Relaxed structures from a DFT study of these cases:
- H2O adsorbed on a full inhibitor layer of (dimethylamino)trimethylsilane (bound by SiMe3(NMe2) + H* → SiC3H9* + C2H7N; 2.5 per nm²) on a disordered RuO2 layer on Ru(0001), with 3.8 OH per nm² (a model of ruthenium's native oxide)
- the reaction C3H9OSi* + H2O → C3H10OSi + OH* at a full inhibitor layer of (dimethylamino)trimethylsilane (bound by SiMe3(NMe2) + H* → SiC3H9* + C2H7N; 2.5 per nm²) on a disordered RuO2 layer on Ru(0001), with 3.8 OH per nm² (a model of ruthenium's native oxide)
- the reaction C3H9Si* + H2O → C3H10OSi + H* at a full inhibitor layer of (dimethylamino)trimethylsilane (bound by SiMe3(NMe2) + H* → SiC3H9* + C2H7N; 2.5 per nm²) on a disordered RuO2 layer on Ru(0001), with 3.8 OH per nm² (a model of ruthenium's native oxide)

They can include metastable forms and reference structures, such as a clean host or a free molecule. Learned potentials proposed many of the starting structures, and made any amorphous part.

A slab (C12H40O36Ru91Si4, net moment 4.5 μB), relaxed in r2SCAN+rVV10 with the first 25 atoms held:
183
Lattice="13.485 0 0 -6.7425 11.6784 0 0 0 27.5" pbc="T T F"
Ru 1.348 0.779 6
Ru 4.045 0.779 6
Ru 6.742 0.779 6
Ru 9.439 0.779 6
Ru 12.136 0.779 6
Ru 0 3.114 6
Ru 2.697 3.114 6
Ru 5.394 3.114 6
Ru 8.091 3.114 6
Ru 10.788 3.114 6
Ru -1.349 5.45 6
Ru 1.348 5.45 6
Ru 4.045 5.45 6
Ru 6.742 5.45 6
Ru 9.439 5.45 6
Ru -2.697 7.786 6
Ru 0 7.786 6
Ru 2.697 7.786 6
Ru 5.394 7.786 6
Ru 8.091 7.786 6
Ru -4.046 10.121 6
Ru -1.349 10.121 6
Ru 1.348 10.121 6
Ru 4.045 10.121 6
Ru 6.742 10.121 6
Ru 5.381 1.562 8.042
Ru 1.347 3.896 8.032
Ru 9.437 3.882 7.996
Ru -2.68 6.229 8.021
Ru -0.017 6.24 8.03
Ru 8.074 6.242 8.045
Ru -4.044 8.547 8.04
Ru -1.353 8.569 8.048
Ru 1.355 8.565 8.032
Ru 6.74 8.562 8.021
Ru -5.378 10.915 8.04
Ru -2.704 10.9 8.043
Ru -0.002 10.887 8.045
Ru 0.005 1.536 8.065
Ru 8.098 1.548 8.052
Ru 10.786 1.544 8.068
Ru 2.673 1.58 8.093
Ru -1.361 3.892 8.054
Ru 4.039 3.889 8.052
Ru 6.738 3.887 8.06
Ru 2.728 6.23 8.06
Ru 5.402 6.212 8.073
Ru 4.071 8.585 8.069
Ru 2.71 10.884 8.095
Ru 5.392 10.914 8.075
Ru 9.429 5.407 10.021
Ru 1.335 5.526 10.038
Ru 6.678 0.745 10.104
Ru 4.025 0.882 10.138
Ru 5.439 3.064 10.136
Ru 8.074 3.07 10.083
Ru 10.73 3.088 10.053
Ru -0.035 3.186 10.065
Ru 6.764 5.381 10.125
Ru -2.7 7.737 10.093
Ru -0.016 7.796 10.098
Ru 2.764 7.788 10.105
Ru 8.153 7.781 10.123
Ru 1.248 10.023 10.139
Ru -3.998 10.07 10.103
Ru -1.305 10.118 10.14
Ru 6.818 10.259 10.075
Ru 1.318 0.824 10.211
Ru 9.45 0.847 10.185
Ru 12.164 0.81 10.187
Ru 2.592 3.168 10.21
Ru -1.306 5.437 10.154
Ru 4.102 5.441 10.176
Ru 5.411 7.685 10.162
Ru 4.247 10.052 10.279
O 2.599 10.764 11.382
O -0.608 4.249 11.751
O -2.763 9.876 11.806
O 9.067 2.095 11.941
O 9.445 5.05 11.928
O 6.567 0.437 12.004
O 3.958 1.312 12.025
O 1.144 6.111 12.007
O 2.115 3.463 12.128
O 5.624 7.405 12.087
O 8.394 7.648 12.136
O 2.947 7.951 12.084
O 11.887 1.113 12.217
O 6.822 4.94 12.178
Ru 6.78 8.931 12.246
O 5.043 9.957 12.213
O 1.269 0.984 12.264
Ru 6.992 2.286 12.331
Ru 4.01 3.296 12.4
O 4.071 5.319 12.429
Ru 6.486 11.355 12.408
Ru -3.937 11.497 12.365
Ru -0.315 7.522 12.631
Ru -3.069 8.041 12.633
Ru -2.217 5.499 12.662
Ru 1.664 9.4 12.673
Ru -0.859 10.388 12.815
O -5.431 10.243 12.93
Ru 0.747 4.577 13.166
Ru 8.198 5.86 13.214
O 5.557 2.796 13.259
Ru 2.587 6.495 13.297
O 11.003 3.716 13.358
Ru 5.738 6.012 13.469
O -1.488 8.668 13.598
O -0.633 5.882 13.738
Ru 9.347 2.756 13.758
O -3.447 6.502 13.79
O 1.223 7.869 13.82
O 0.708 10.536 13.831
Ru 12.03 2.088 13.86
O -2.513 11.185 13.883
H 7.82 0.661 14.118
O 0.067 3.029 14.063
O 7.721 1.634 14.185
O 8.35 4.214 14.192
H 3.841 9.752 14.284
O 12.769 0.264 14.426
O 4.232 7.005 14.445
O 7.119 6.973 14.378
O 3.594 3.236 14.541
H 2.896 3.914 14.744
H 4.442 3.672 14.844
O 1.917 5.157 14.806
H 3.006 11.217 14.882
O 10.528 1.982 14.976
O 5.713 4.758 15.012
H -4.284 8.876 15.117
C 3.683 10.405 15.152
H 4.169 6.656 15.345
H 6.568 8.898 15.32
H 1.712 0.394 15.374
Si -2.844 10.893 15.506
H -2.687 8.414 15.73
Si 5.352 11.066 15.686
C -3.479 9.159 15.805
H 3.005 1.472 15.893
H 3.207 9.815 15.939
C 2.609 0.461 15.998
H 5.976 0.403 16.104
H -0.919 4.318 16.101
H -1.106 6.073 16.123
C 6.49 9.662 16.095
H -0.531 10.331 16.173
H 1.174 7.879 16.298
H 7.492 10.034 16.306
Si 1.299 5.43 16.366
H 8.319 6.338 16.436
C -1.232 11.138 16.4
H 8.81 4.642 16.525
C -0.544 5.241 16.546
Si 6.305 4.847 16.56
H 6.79 2.458 16.715
H 2.802 7.423 16.794
H -3.904 9.094 16.811
C 8.075 5.367 16.87
C 1.748 7.162 16.89
H 2.305 0.306 17.039
H 6.127 9.169 17.002
H 11.247 1.266 17.12
H 5.087 2.717 17.087
H 1.635 3.123 17.125
H 5.396 7.095 17.085
C 12.011 0.494 17.188
C 6.092 3.12 17.235
H -0.504 0.978 17.339
H 3.156 3.994 17.28
C 2.076 4.085 17.401
C 5.278 6.097 17.518
H -1.387 11.162 17.482
H -0.755 5.194 17.62
H 4.215 5.857 17.562
H 1.476 7.295 17.941
H 8.18 5.455 17.958
H 5.064 11.566 18.074
H 6.318 3.08 18.304
H 1.871 4.252 18.461
H 5.634 6.16 18.55

A slab (C12H40O36Ru91Si4, net moment 3.7 μB), relaxed in r2SCAN+rVV10 with the first 25 atoms held:
183
Lattice="13.485 0 0 -6.7425 11.6784 0 0 0 27.5" pbc="T T F"
Ru 1.348 0.779 6
Ru 4.045 0.779 6
Ru 6.742 0.779 6
Ru 9.439 0.779 6
Ru 12.136 0.779 6
Ru 0 3.114 6
Ru 2.697 3.114 6
Ru 5.394 3.114 6
Ru 8.091 3.114 6
Ru 10.788 3.114 6
Ru -1.349 5.45 6
Ru 1.348 5.45 6
Ru 4.045 5.45 6
Ru 6.742 5.45 6
Ru 9.439 5.45 6
Ru -2.697 7.786 6
Ru 0 7.786 6
Ru 2.697 7.786 6
Ru 5.394 7.786 6
Ru 8.091 7.786 6
Ru -4.046 10.121 6
Ru -1.349 10.121 6
Ru 1.348 10.121 6
Ru 4.045 10.121 6
Ru 6.742 10.121 6
Ru 5.38 1.563 8.043
Ru 1.345 3.898 8.032
Ru 9.437 3.884 7.996
Ru -2.678 6.23 8.023
Ru -0.014 6.241 8.035
Ru 8.074 6.244 8.044
Ru -4.043 8.548 8.042
Ru -1.353 8.566 8.049
Ru 1.354 8.565 8.032
Ru 6.741 8.56 8.023
Ru -5.377 10.917 8.041
Ru -2.705 10.9 8.043
Ru -0.002 10.887 8.043
Ru 0.007 1.532 8.065
Ru 8.097 1.55 8.051
Ru 10.784 1.546 8.068
Ru 2.668 1.577 8.093
Ru -1.361 3.892 8.05
Ru 4.038 3.89 8.053
Ru 6.738 3.887 8.059
Ru 2.727 6.225 8.057
Ru 5.399 6.214 8.073
Ru 4.071 8.585 8.07
Ru 2.709 10.886 8.097
Ru 5.389 10.915 8.073
Ru 9.425 5.404 10.02
Ru 1.34 5.53 10.047
Ru 6.671 0.745 10.102
Ru 4.022 0.884 10.138
Ru 5.449 3.061 10.141
Ru 8.073 3.078 10.076
Ru 10.729 3.093 10.052
Ru -0.036 3.179 10.058
Ru 6.762 5.39 10.12
Ru -2.702 7.738 10.099
Ru -0.006 7.798 10.103
Ru 2.752 7.79 10.094
Ru 8.154 7.781 10.127
Ru 1.248 10.026 10.138
Ru -3.991 10.068 10.108
Ru -1.306 10.115 10.137
Ru 6.814 10.258 10.069
Ru 1.316 0.826 10.232
Ru 12.16 0.809 10.182
Ru 9.45 0.852 10.187
Ru 2.575 3.163 10.202
Ru -1.301 5.433 10.16
Ru 4.099 5.444 10.18
Ru 5.412 7.691 10.164
Ru 4.246 10.058 10.277
O 2.592 10.773 11.383
O -0.65 4.199 11.744
O -2.767 9.883 11.829
O 9.424 5.003 11.919
O 6.519 0.418 12
O 3.966 1.327 12.029
O 9.086 2.057 11.977
O 1.189 6.077 12.026
O 2.1 3.465 12.132
O 5.626 7.425 12.099
O 8.381 7.643 12.145
O 2.956 8.024 12.075
O 11.895 1.131 12.216
O 6.803 4.988 12.158
Ru 6.782 8.946 12.244
O 5.05 9.979 12.207
O 1.269 1.012 12.28
Ru 7.016 2.236 12.321
Ru 4.002 3.32 12.373
O 4.075 5.351 12.446
Ru 6.493 11.373 12.401
Ru -3.938 11.51 12.363
Ru -2.233 5.451 12.643
Ru -0.28 7.499 12.621
Ru -3.079 8.03 12.631
Ru 1.653 9.439 12.684
Ru -0.878 10.383 12.815
O -5.425 10.259 12.921
O 5.584 2.837 13.204
Ru 0.723 4.503 13.158
Ru 8.194 5.845 13.21
Ru 2.648 6.556 13.29
O 10.995 3.715 13.428
Ru 5.742 6.036 13.479
O -1.481 8.637 13.573
O -0.634 5.848 13.688
Ru 9.339 2.727 13.788
O -3.443 6.472 13.767
O 1.244 7.889 13.822
Ru 12.017 2.069 13.892
O 0.674 10.54 13.855
O -2.532 11.21 13.934
H 7.801 0.623 14.141
O 0.049 3.006 14.131
O 7.706 1.599 14.196
O 8.312 4.18 14.161
H 3.823 9.617 14.274
O 12.751 0.237 14.431
O 7.145 6.933 14.418
O 3.563 3.094 14.542
O 4.271 7.05 14.476
H 3.059 11.207 14.584
H 3.922 2.206 14.688
O 1.929 5.25 14.687
H 4.298 3.707 14.853
O 10.507 1.944 15.008
O 5.606 4.764 15.02
H -4.425 8.858 14.964
C 3.627 10.389 15.028
H 6.544 8.878 15.231
H 4.188 6.631 15.346
H 1.795 0.493 15.458
Si -2.88 10.764 15.515
H -2.863 8.274 15.577
Si 5.284 11.013 15.645
C -3.615 9.055 15.677
H 3.026 9.95 15.828
H -0.937 4.544 16.043
H -0.954 6.308 16.102
C 6.384 9.581 16.05
H -0.606 10.027 16.125
C 2.627 0.335 16.154
H 5.985 0.098 16.315
Si 1.388 5.45 16.273
H 1.411 7.897 16.33
H 3.075 1.307 16.367
H 6.598 2.301 16.367
H 8.321 6.133 16.395
H 7.358 9.928 16.394
H 8.753 4.424 16.534
Si 6.255 4.709 16.548
C -0.464 5.417 16.495
C -1.275 10.826 16.454
H -4.064 8.949 16.67
H 3.009 7.346 16.832
H 1.565 3.093 16.873
C 8.041 5.184 16.853
C 1.944 7.125 16.89
H 5.927 9.014 16.868
H 11.135 1.152 17.135
H 5.008 2.594 17.09
C 6.048 2.928 17.075
H 3.129 3.86 17.128
H -4.541 11.653 17.096
C 11.908 0.387 17.182
C 2.055 4.001 17.235
H 5.423 6.907 17.339
H 12.869 0.877 17.366
H -1.46 10.696 17.525
H -0.65 5.371 17.574
H 4.215 5.661 17.701
C 5.283 5.87 17.66
H 8.141 5.299 17.938
H 1.658 7.215 17.943
H 4.958 11.421 18.041
H 6.462 2.76 18.073
H 1.826 4.108 18.299
H 5.666 5.803 18.682

A slab (C12H38O35Ru91Si4, net moment 2.4 μB), relaxed in r2SCAN+rVV10 with the first 25 atoms held:
180
Lattice="13.485 0 0 -6.7425 11.6784 0 0 0 27.5" pbc="T T F"
Ru 1.348 0.779 6
Ru 4.045 0.779 6
Ru 6.742 0.779 6
Ru 9.439 0.779 6
Ru 12.136 0.779 6
Ru 0 3.114 6
Ru 2.697 3.114 6
Ru 5.394 3.114 6
Ru 8.091 3.114 6
Ru 10.788 3.114 6
Ru -1.349 5.45 6
Ru 1.348 5.45 6
Ru 4.045 5.45 6
Ru 6.742 5.45 6
Ru 9.439 5.45 6
Ru -2.697 7.786 6
Ru 0 7.786 6
Ru 2.697 7.786 6
Ru 5.394 7.786 6
Ru 8.091 7.786 6
Ru -4.046 10.121 6
Ru -1.349 10.121 6
Ru 1.348 10.121 6
Ru 4.045 10.121 6
Ru 6.742 10.121 6
Ru 5.385 1.562 8.032
Ru 1.339 3.898 8.027
Ru 4.034 3.903 8.045
Ru 9.431 3.878 8.014
Ru -2.679 6.226 8.02
Ru -0.014 6.244 8.03
Ru -4.043 8.543 8.034
Ru -1.345 8.569 8.047
Ru 1.357 8.568 8.036
Ru 6.743 8.561 8.019
Ru -5.376 10.917 8.04
Ru -2.701 10.889 8.039
Ru 0.005 1.537 8.064
Ru 8.097 1.546 8.066
Ru 10.782 1.544 8.074
Ru 2.667 1.567 8.076
Ru -1.358 3.893 8.055
Ru 6.742 3.881 8.061
Ru 2.732 6.238 8.056
Ru 5.41 6.208 8.076
Ru 8.071 6.237 8.05
Ru 4.073 8.588 8.07
Ru 0.002 10.894 8.058
Ru 2.714 10.888 8.102
Ru 5.394 10.912 8.071
Ru 9.437 5.421 10.023
Ru 1.35 5.525 10.031
Ru 6.678 0.754 10.114
Ru 4.034 0.873 10.106
Ru 5.372 3.093 10.111
Ru 8.097 3.059 10.112
Ru 10.744 3.095 10.056
Ru -0.029 3.185 10.073
Ru 2.609 3.174 10.144
Ru 6.773 5.358 10.146
Ru -2.686 7.738 10.085
Ru -0.008 7.798 10.107
Ru 2.774 7.79 10.109
Ru 8.166 7.781 10.117
Ru -4 10.065 10.098
Ru 6.826 10.259 10.073
Ru 1.306 0.832 10.215
Ru 12.161 0.811 10.182
Ru 9.43 0.852 10.197
Ru -1.296 5.439 10.157
Ru 4.102 5.452 10.163
Ru 5.426 7.69 10.151
Ru 1.252 10.029 10.153
Ru -1.301 10.123 10.15
Ru 4.257 10.047 10.28
O 2.618 10.773 11.384
O -0.562 4.267 11.751
O -2.707 9.893 11.784
O 8.845 2.169 11.932
O 9.5 5.098 11.931
O 6.555 0.58 12.041
O 3.985 1.301 11.985
O 1.215 6.081 12.009
O 2.247 3.463 12.122
O 5.687 7.367 12.063
O 8.461 7.664 12.11
O 3 7.947 12.083
O 11.871 1.075 12.205
Ru 6.819 8.913 12.245
O 5.072 9.932 12.218
O 1.28 0.99 12.258
O 6.877 4.816 12.276
Ru -3.923 11.492 12.332
Ru 4.116 3.246 12.387
Ru 6.504 11.339 12.403
Ru 6.83 2.469 12.488
O 4.16 5.273 12.465
Ru -0.242 7.501 12.638
Ru -2.993 8.056 12.618
Ru -2.153 5.502 12.677
Ru 1.714 9.394 12.678
Ru -0.802 10.452 12.787
O -5.403 10.245 12.922
O 11.001 3.664 13.24
Ru 0.848 4.55 13.16
Ru 8.263 5.881 13.218
Ru 2.67 6.46 13.285
Ru 5.813 6 13.497
O 5.342 2.767 13.6
O -1.406 8.699 13.559
Ru 9.315 2.792 13.736
O -0.553 5.848 13.744
Ru 12.046 2.083 13.812
O -3.38 6.538 13.79
O 1.301 7.845 13.815
O 0.761 10.574 13.802
O -2.454 11.216 13.836
O 0.1 3.005 14
H 7.742 0.766 14.114
O 7.663 1.737 14.234
O 8.459 4.301 14.275
O 7.165 7.079 14.302
H 3.932 9.668 14.328
O 12.801 0.27 14.418
O 4.303 7.012 14.431
O 2.116 5.027 14.708
H 3.083 11.172 14.791
O 10.53 1.993 14.905
O 5.881 4.837 15.026
C 3.744 10.378 15.143
H 1.767 0.526 15.238
H -4.215 9.024 15.191
H 4.237 6.666 15.332
H 6.686 8.954 15.406
Si -2.776 11.048 15.471
H 3.085 1.663 15.553
Si 5.388 11.088 15.689
C 2.685 0.678 15.815
H -2.598 8.596 15.776
C -3.401 9.331 15.858
H 3.234 9.845 15.949
H 6.009 0.632 16.036
H -0.899 5.492 16.07
C 6.568 9.737 16.157
H -0.455 10.568 16.158
H -0.445 3.797 16.322
Si 1.586 5.236 16.302
H 1.083 7.643 16.299
H 8.36 6.623 16.403
H 7.551 10.16 16.364
C -1.175 11.365 16.359
H 8.982 4.972 16.516
C -0.21 4.828 16.59
Si 6.463 4.984 16.575
H 2.804 7.451 16.594
H 7.142 2.647 16.782
C 1.824 7.02 16.805
H 2.414 0.695 16.875
H 3.589 3.896 16.92
C 8.196 5.644 16.856
H -3.796 9.281 16.877
H 11.183 1.28 17.073
H 5.424 2.78 17.142
H 5.473 7.199 17.056
H 6.219 9.259 17.077
C 11.99 0.554 17.159
H -0.555 1.098 17.293
H 2.089 3.05 17.282
C 6.392 3.263 17.285
C 2.58 4.025 17.311
H -1.33 11.416 17.44
H 4.32 5.939 17.538
C 5.375 6.205 17.502
H -0.385 4.931 17.667
H 8.301 5.762 17.94
H 1.66 7.105 17.884
H 5.081 11.641 18.064
H 6.617 3.27 18.355
H 2.653 4.331 18.358
H 5.722 6.292 18.535

A slab (C9H30O35Ru91Si3, net moment 2.4 μB), relaxed in r2SCAN+rVV10 with the first 25 atoms held:
168
Lattice="13.485 0 0 -6.7425 11.6784 0 0 0 27.5" pbc="T T F"
Ru 1.348 0.779 6
Ru 4.045 0.779 6
Ru 6.742 0.779 6
Ru 9.439 0.779 6
Ru 12.136 0.779 6
Ru 0 3.114 6
Ru 2.697 3.114 6
Ru 5.394 3.114 6
Ru 8.091 3.114 6
Ru 10.788 3.114 6
Ru -1.349 5.45 6
Ru 1.348 5.45 6
Ru 4.045 5.45 6
Ru 6.742 5.45 6
Ru 9.439 5.45 6
Ru -2.697 7.786 6
Ru 0 7.786 6
Ru 2.697 7.786 6
Ru 5.394 7.786 6
Ru 8.091 7.786 6
Ru -4.046 10.121 6
Ru -1.349 10.121 6
Ru 1.348 10.121 6
Ru 4.045 10.121 6
Ru 6.742 10.121 6
Ru 5.387 1.562 8.031
Ru 1.339 3.898 8.028
Ru 4.034 3.903 8.046
Ru 9.43 3.878 8.016
Ru -2.679 6.226 8.021
Ru -0.015 6.244 8.033
Ru -4.043 8.543 8.034
Ru -1.344 8.57 8.049
Ru 1.356 8.567 8.035
Ru 6.741 8.558 8.017
Ru -5.373 10.917 8.037
Ru -2.7 10.888 8.038
Ru 0.005 1.537 8.066
Ru 8.097 1.548 8.069
Ru 10.782 1.545 8.073
Ru 2.667 1.566 8.076
Ru -1.358 3.894 8.057
Ru 6.743 3.88 8.063
Ru 2.731 6.237 8.056
Ru 5.409 6.207 8.076
Ru 8.072 6.237 8.051
Ru 4.072 8.587 8.07
Ru 0.001 10.895 8.056
Ru 2.715 10.889 8.101
Ru 5.394 10.912 8.068
Ru 9.438 5.421 10.028
Ru 1.348 5.524 10.032
Ru 6.68 0.755 10.115
Ru 4.036 0.874 10.103
Ru 5.375 3.092 10.113
Ru 8.098 3.059 10.119
Ru 10.743 3.094 10.058
Ru -0.029 3.187 10.076
Ru 2.609 3.174 10.144
Ru 6.773 5.36 10.147
Ru -2.686 7.739 10.084
Ru 5.424 7.691 10.15
Ru -0.011 7.798 10.109
Ru 2.773 7.788 10.108
Ru 8.164 7.782 10.118
Ru 1.254 10.032 10.142
Ru -3.999 10.062 10.095
Ru 6.828 10.251 10.064
Ru 1.304 0.834 10.214
Ru 12.164 0.809 10.185
Ru 9.43 0.853 10.2
Ru -1.299 5.439 10.163
Ru 4.102 5.452 10.163
Ru -1.297 10.121 10.154
Ru 4.255 10.047 10.279
O 2.617 10.773 11.379
O -0.572 4.266 11.76
O -2.692 9.898 11.781
O 8.853 2.185 11.948
O 9.502 5.109 11.939
O 6.56 0.573 12.046
O 3.989 1.303 11.979
O 1.202 6.082 12.01
O 2.252 3.469 12.123
O 5.682 7.373 12.062
O 8.459 7.67 12.113
O 2.996 7.936 12.082
O 11.876 1.081 12.211
Ru 6.811 8.918 12.248
O 5.069 9.944 12.225
O 1.288 1.002 12.251
O 6.879 4.824 12.28
Ru -3.92 11.492 12.314
Ru 4.121 3.247 12.387
Ru 6.508 11.344 12.375
Ru 6.836 2.46 12.493
O 4.161 5.272 12.463
Ru -2.991 8.062 12.619
Ru -2.156 5.506 12.694
Ru -0.258 7.497 12.651
Ru 1.708 9.377 12.652
Ru -0.787 10.451 12.805
O -5.404 10.253 12.904
Ru 0.852 4.554 13.164
Ru 8.26 5.891 13.225
O 10.998 3.677 13.28
Ru 2.66 6.449 13.286
Ru 5.812 6.008 13.498
O 5.347 2.764 13.599
O -1.414 8.704 13.579
Ru 12.048 2.088 13.816
Ru 9.322 2.794 13.768
O -0.55 5.844 13.762
O -3.385 6.554 13.798
O 1.299 7.844 13.806
O 0.793 10.562 13.799
O -2.467 11.228 13.826
O 0.123 2.99 14.003
H 7.768 0.762 14.13
O 7.67 1.731 14.243
O 8.461 4.307 14.28
O 7.154 7.096 14.305
O 12.866 0.275 14.387
O 4.291 7.022 14.414
O 2.12 5.011 14.714
H 0.204 0.404 14.878
H 2.106 1.184 14.885
O 10.558 1.967 14.916
O 5.892 4.844 15.023
H 4.239 6.74 15.338
H -4.689 9.557 15.297
Si -2.841 11.222 15.452
C 2.84 1.064 15.692
H 3.462 1.963 15.67
H -3.154 8.78 15.712
C -3.773 9.665 15.885
H 6.067 0.544 16.05
H -0.906 5.157 15.988
H 0.825 7.603 16.245
H -0.616 10.46 16.211
Si 1.58 5.256 16.304
H 8.485 6.535 16.322
H 2.567 7.591 16.441
C -1.237 11.344 16.378
H -0.249 3.581 16.477
H 2.301 1.044 16.643
C -0.159 4.66 16.608
H 8.972 4.855 16.596
Si 6.466 5.052 16.57
C 1.649 7.074 16.727
C 8.233 5.614 16.848
H 7.074 2.718 16.902
H -4.059 9.66 16.941
H 3.699 4.147 16.96
H 5.699 7.369 16.95
H 5.351 2.89 17.217
C 6.321 3.367 17.359
C 2.704 4.239 17.39
H 4.37 6.266 17.37
C 5.451 6.402 17.401
H 2.299 3.233 17.506
H -1.41 11.439 17.453
H -0.388 4.883 17.656
H 1.537 7.182 17.81
H 8.314 5.816 17.922
H 6.525 3.417 18.431
H 2.804 4.677 18.386
H 5.727 6.469 18.457

A slab (C9H30O35Ru91Si3, net moment 2.2 μB), relaxed in r2SCAN+rVV10 with the first 25 atoms held:
168
Lattice="13.485 0 0 -6.7425 11.6784 0 0 0 27.5" pbc="T T F"
Ru 1.348 0.779 6
Ru 4.045 0.779 6
Ru 6.742 0.779 6
Ru 9.44 0.779 6
Ru 12.136 0.779 6
Ru 0 3.114 6
Ru 2.697 3.114 6
Ru 5.394 3.114 6
Ru 8.091 3.114 6
Ru 10.788 3.114 6
Ru -1.348 5.45 6
Ru 1.348 5.45 6
Ru 4.045 5.45 6
Ru 6.742 5.45 6
Ru 9.44 5.45 6
Ru -2.697 7.786 6
Ru 0 7.786 6
Ru 2.697 7.786 6
Ru 5.394 7.786 6
Ru 8.091 7.786 6
Ru -4.045 10.121 6
Ru -1.348 10.121 6
Ru 1.348 10.121 6
Ru 4.045 10.121 6
Ru 6.742 10.121 6
Ru 5.387 1.562 8.032
Ru 1.339 3.899 8.027
Ru 4.035 3.903 8.046
Ru 9.43 3.879 8.015
Ru -2.679 6.226 8.022
Ru -0.015 6.245 8.033
Ru -4.043 8.543 8.034
Ru -1.344 8.57 8.049
Ru 1.356 8.568 8.034
Ru 6.742 8.559 8.017
Ru -5.375 10.917 8.038
Ru -2.701 10.888 8.039
Ru 0.005 1.538 8.063
Ru 8.097 1.547 8.068
Ru 10.781 1.545 8.072
Ru 2.668 1.567 8.074
Ru -1.358 3.894 8.056
Ru 6.743 3.881 8.063
Ru 2.731 6.237 8.056
Ru 5.409 6.208 8.077
Ru 8.072 6.236 8.051
Ru 4.072 8.588 8.071
Ru -0.001 10.895 8.056
Ru 2.714 10.889 8.102
Ru 5.393 10.912 8.069
Ru 9.438 5.42 10.029
Ru 1.348 5.524 10.031
Ru 6.68 0.754 10.116
Ru 4.035 0.874 10.104
Ru 5.375 3.092 10.113
Ru 8.096 3.058 10.117
Ru 10.743 3.094 10.056
Ru -0.028 3.186 10.073
Ru 2.61 3.173 10.142
Ru 6.773 5.361 10.147
Ru -2.686 7.738 10.086
Ru -0.009 7.798 10.109
Ru 2.773 7.789 10.108
Ru 8.164 7.781 10.118
Ru 1.252 10.033 10.141
Ru -4.002 10.064 10.098
Ru 6.823 10.253 10.065
Ru 1.307 0.832 10.207
Ru 12.166 0.81 10.181
Ru 9.431 0.853 10.2
Ru -1.299 5.438 10.164
Ru 4.102 5.453 10.163
Ru 5.425 7.693 10.153
Ru -1.3 10.121 10.155
Ru 4.252 10.049 10.282
O 2.613 10.771 11.381
O -0.578 4.256 11.758
O -2.7 9.896 11.782
O 8.859 2.181 11.949
O 9.501 5.095 11.94
O 6.557 0.573 12.046
O 3.992 1.301 11.982
O 1.205 6.072 12.009
O 2.253 3.464 12.119
O 5.68 7.374 12.066
O 8.454 7.667 12.113
O 2.994 7.935 12.084
O 1.289 0.997 12.246
O 11.878 1.092 12.205
Ru 6.81 8.919 12.246
O 5.066 9.948 12.234
O 6.877 4.826 12.277
Ru -3.919 11.494 12.326
Ru 4.121 3.245 12.386
Ru 6.509 11.35 12.381
Ru 6.839 2.46 12.493
O 4.161 5.271 12.463
Ru -0.256 7.485 12.644
Ru -2.994 8.059 12.62
Ru 1.699 9.372 12.648
Ru -2.159 5.496 12.694
Ru -0.794 10.455 12.807
O -5.408 10.253 12.901
Ru 0.849 4.541 13.161
Ru 8.261 5.885 13.225
O 11.004 3.681 13.311
Ru 2.663 6.446 13.285
Ru 5.813 6.007 13.499
O 5.348 2.765 13.597
O -1.411 8.697 13.567
Ru 12.049 2.082 13.816
Ru 9.32 2.783 13.77
O -0.55 5.837 13.758
O -3.385 6.547 13.796
O 1.296 7.838 13.804
O 0.788 10.559 13.796
O -2.479 11.218 13.832
O 0.122 2.98 13.991
H 7.758 0.754 14.122
O 7.666 1.724 14.239
O 8.452 4.294 14.28
O 7.157 7.088 14.31
O 12.878 0.274 14.399
O 4.292 7.018 14.424
O 2.122 5.002 14.703
H 5.448 11.408 14.803
O 10.543 1.927 14.91
O 5.888 4.839 15.021
H 1.773 0.75 15.203
H -4.557 9.324 15.196
H 4.236 6.705 15.338
H 3.169 1.812 15.476
Si -2.864 11.125 15.461
H -3.001 8.654 15.725
C 2.708 0.862 15.762
C -3.689 9.494 15.842
H -0.897 5.147 15.986
H 5.993 0.552 16.074
H -0.589 10.47 16.169
Si 1.591 5.22 16.299
H 8.478 6.52 16.326
H 0.857 7.572 16.266
C -1.257 11.31 16.375
H -0.249 3.561 16.46
H 2.599 7.545 16.466
C -0.153 4.638 16.6
H 8.975 4.843 16.598
Si 6.468 5.023 16.569
C 1.676 7.032 16.745
H 2.445 0.918 16.822
H 7.09 2.688 16.863
H 3.703 4.077 16.903
C 8.23 5.597 16.851
H -4.054 9.481 16.873
H 5.686 7.327 16.993
H 5.366 2.846 17.175
C 6.333 3.324 17.329
C 2.712 4.164 17.346
H 2.299 3.158 17.423
H 4.363 6.206 17.385
C 5.443 6.35 17.424
H -1.422 11.353 17.455
H -0.379 4.853 17.65
H 1.562 7.131 17.828
H 8.31 5.798 17.925
H 6.534 3.357 18.403
H 2.824 4.562 18.357
H 5.714 6.397 18.483
